[scattering in proportion to the density of states in r2SCAN with spin-orbit coupling] wurtzite-derived orthorhombic ZnSnN2 [Pna21, no. 33], temperature: 300, doping: 20: S (p = 10²⁰ cm⁻³, T = 300 K, τ⁻¹ ∝ DOS) = 116 uV/K